Compound & Space group & Functional & Result \\
\hline
AgZnTe$_{2}$ & I$\bar{4}$2d, No. 122 & r2SCAN+rVV10 & square root of the per-axis mean-square displacement (MSD) of Ag at 298 K 0.168 angstrom; square root of the per-axis mean-square displacement (MSD) of Zn at 298 K 0.168 angstrom; square root of the per-axis mean-square displacement (MSD) of Te at 298 K 0.152 angstrom \\
CdSnAsP & R3m, No. 160 & r2SCAN+rVV10 & square root of the per-axis mean-square displacement (MSD) of Cd at 298 K 0.140 angstrom; square root of the per-axis mean-square displacement (MSD) of Sn at 298 K 0.112 angstrom; square root of the per-axis mean-square displacement (MSD) of As at 298 K 0.109 angstrom; square root of the per-axis mean-square displacement (MSD) of P at 298 K 0.126 angstrom \\
Zn(IO3)2 & P21 & r²SCAN & square root of the per-axis mean-square displacement (MSD) of Zn at 298 K 0.104 angstrom; square root of the per-axis mean-square displacement (MSD) of I at 298 K 0.092 angstrom; square root of the per-axis mean-square displacement (MSD) of O at 298 K 0.122 angstrom \\
zinc tungsten oxide & P2/c, No. 13 & r²SCAN & square root of the per-axis mean-square displacement (MSD) of W at 298 K 0.060 angstrom \\
chromium(VI) oxide & P2$_{1}$/c, No. 14 & r2SCAN+rVV10 & square root of the per-axis mean-square displacement (MSD) of Cr at 298 K 0.157 angstrom; square root of the per-axis mean-square displacement (MSD) of O at 298 K 0.189 angstrom \\
NiInGaF6 & P312 & r2SCAN+U & square root of the per-axis mean-square displacement (MSD) of Ni at 298 K 0.113 angstrom; square root of the per-axis mean-square displacement (MSD) of In at 298 K 0.176 angstrom; square root of the per-axis mean-square displacement (MSD) of Ga at 298 K 0.110 angstrom; square root of the per-axis mean-square displacement (MSD) of F at 298 K 0.138 angstrom \\
CaRuF$_{6}$ & R$\bar{3}$, No. 148 & r²SCAN & square root of the per-axis mean-square displacement (MSD) of Ca at 298 K 0.143 angstrom; square root of the per-axis mean-square displacement (MSD) of Ru at 298 K 0.126 angstrom; square root of the per-axis mean-square displacement (MSD) of F at 298 K 0.172 angstrom \\
Nb2TeS3 & Pm & r2SCAN+rVV10 & square root of the per-axis mean-square displacement (MSD) of Nb at 298 K 0.083 angstrom; square root of the per-axis mean-square displacement (MSD) of Te at 298 K 0.088 angstrom; square root of the per-axis mean-square displacement (MSD) of S at 298 K 0.090 angstrom \\
CdSnSbAs & Cc, No. 9 & r2SCAN+rVV10 & square root of the per-axis mean-square displacement (MSD) of Cd at 298 K 0.143 angstrom; square root of the per-axis mean-square displacement (MSD) of Sn at 298 K 0.114 angstrom; square root of the per-axis mean-square displacement (MSD) of Sb at 298 K 0.119 angstrom; square root of the per-axis mean-square displacement (MSD) of As at 298 K 0.116 angstrom \\
BiFe$_{2}$InO$_{6}$ & R3, No. 146 & r2SCAN+U & square root of the per-axis mean-square displacement (MSD) of Bi at 298 K 0.077 angstrom; square root of the per-axis mean-square displacement (MSD) of Fe at 298 K 0.069 angstrom; square root of the per-axis mean-square displacement (MSD) of In at 298 K 0.068 angstrom; square root of the per-axis mean-square displacement (MSD) of O at 298 K 0.080 angstrom \\
Ag$_{3}$PdF$_{7}$ & Cm, No. 8 & r²SCAN & square root of the per-axis mean-square displacement (MSD) of Ag at 298 K 0.148 angstrom; square root of the per-axis mean-square displacement (MSD) of Pd at 298 K 0.104 angstrom; square root of the per-axis mean-square displacement (MSD) of F at 298 K 0.156 angstrom \\
Ca2AgRuO6 & R3 & r²SCAN & square root of the per-axis mean-square displacement (MSD) of Ag at 298 K 0.080 angstrom; square root of the per-axis mean-square displacement (MSD) of Ca at 298 K 0.096 angstrom; square root of the per-axis mean-square displacement (MSD) of Ru at 298 K 0.071 angstrom; square root of the per-axis mean-square displacement (MSD) of O at 298 K 0.096 angstrom \\
BiMn$_{3}$(BO$_{3}$)$_{4}$ & C2, No. 5 & r2SCAN+U & square root of the per-axis mean-square displacement (MSD) of Bi at 298 K 0.078 angstrom; square root of the per-axis mean-square displacement (MSD) of Mn at 298 K 0.067 angstrom; square root of the per-axis mean-square displacement (MSD) of B at 298 K 0.073 angstrom; square root of the per-axis mean-square displacement (MSD) of O at 298 K 0.087 angstrom \\
Ge$_{2}$B$_{2}$O$_{5}$ & P1, No. 1 & r²SCAN & square root of the per-axis mean-square displacement (MSD) of Ge at 298 K 0.093 angstrom; square root of the per-axis mean-square displacement (MSD) of B at 298 K 0.085 angstrom; square root of the per-axis mean-square displacement (MSD) of O at 298 K 0.096 angstrom \\
Pd(AsF$_{6}$)$_{2}$ & P$\bar{1}$, No. 2 & r2SCAN+rVV10 & square root of the per-axis mean-square displacement (MSD) of Pd at 298 K 0.112 angstrom; square root of the per-axis mean-square displacement (MSD) of As at 298 K 0.119 angstrom; square root of the per-axis mean-square displacement (MSD) of F at 298 K 0.153 angstrom \\
chalcopyrite MgSnSb$_{2}$ & - & r2SCAN+rVV10 & square root of the per-axis mean-square displacement (MSD) of Mg at 298 K 0.143 angstrom; square root of the per-axis mean-square displacement (MSD) of Sn at 298 K 0.123 angstrom; square root of the per-axis mean-square displacement (MSD) of Sb at 298 K 0.125 angstrom \\
K2La(NO3)5·2H2O & Fdd2 & r²SCAN & square root of the per-axis mean-square displacement (MSD) of K at 298 K 0.171 angstrom; square root of the per-axis mean-square displacement (MSD) of La at 298 K 0.121 angstrom; square root of the per-axis mean-square displacement (MSD) of N at 298 K 0.149 angstrom; square root of the per-axis mean-square displacement (MSD) of H at 298 K 0.204 angstrom; square root of the per-axis mean-square displacement (MSD) of O at 298 K 0.174 angstrom \\
SrRuOsO$_{6}$ & P312, No. 149 & r²SCAN & square root of the per-axis mean-square displacement (MSD) of Sr at 298 K 0.090 angstrom; square root of the per-axis mean-square displacement (MSD) of Ru at 298 K 0.070 angstrom; square root of the per-axis mean-square displacement (MSD) of Os at 298 K 0.069 angstrom; square root of the per-axis mean-square displacement (MSD) of O at 298 K 0.091 angstrom \\
Cu$_{2}$CdSnSe$_{2}$S$_{2}$ & Fmm2, No. 42 & r²SCAN & square root of the per-axis mean-square displacement (MSD) of Cu at 298 K 0.139 angstrom; square root of the per-axis mean-square displacement (MSD) of Cd at 298 K 0.128 angstrom; square root of the per-axis mean-square displacement (MSD) of Sn at 298 K 0.099 angstrom; square root of the per-axis mean-square displacement (MSD) of Se at 298 K 0.107 angstrom; square root of the per-axis mean-square displacement (MSD) of S at 298 K 0.106 angstrom \\
ZnGeAsP & I2$_{1}$2$_{1}$2$_{1}$, No. 24 & r²SCAN & square root of the per-axis mean-square displacement (MSD) of Zn at 298 K 0.098 angstrom; square root of the per-axis mean-square displacement (MSD) of Ge at 298 K 0.082 angstrom; square root of the per-axis mean-square displacement (MSD) of As at 298 K 0.083 angstrom; square root of the per-axis mean-square displacement (MSD) of P at 298 K 0.083 angstrom \\
SrAg$_{2}$TiS$_{4}$ & I222, No. 23 & r²SCAN & square root of the per-axis mean-square displacement (MSD) of Ag at 298 K 0.176 angstrom; square root of the per-axis mean-square displacement (MSD) of Sr at 298 K 0.140 angstrom; square root of the per-axis mean-square displacement (MSD) of Ti at 298 K 0.112 angstrom; square root of the per-axis mean-square displacement (MSD) of S at 298 K 0.133 angstrom \\
CaAu$_{2}$F$_{8}$ & I422, No. 97 & r²SCAN & square root of the per-axis mean-square displacement (MSD) of Ca at 298 K 0.105 angstrom; square root of the per-axis mean-square displacement (MSD) of Au at 298 K 0.099 angstrom; square root of the per-axis mean-square displacement (MSD) of F at 298 K 0.133 angstrom \\
ZnGa$_{2}$TeSe$_{3}$ & P1, No. 1 & r2SCAN+rVV10 & square root of the per-axis mean-square displacement (MSD) of Zn at 298 K 0.115 angstrom; square root of the per-axis mean-square displacement (MSD) of Ga at 298 K 0.104 angstrom; square root of the per-axis mean-square displacement (MSD) of Te at 298 K 0.100 angstrom; square root of the per-axis mean-square displacement (MSD) of Se at 298 K 0.102 angstrom \\
Ag$_{2}$In$_{2}$Te$_{3}$S & C2, No. 5 & r2SCAN+rVV10 & square root of the per-axis mean-square displacement (MSD) of Ag at 298 K 0.190 angstrom; square root of the per-axis mean-square displacement (MSD) of In at 298 K 0.136 angstrom; square root of the per-axis mean-square displacement (MSD) of Te at 298 K 0.138 angstrom; square root of the per-axis mean-square displacement (MSD) of S at 298 K 0.135 angstrom \\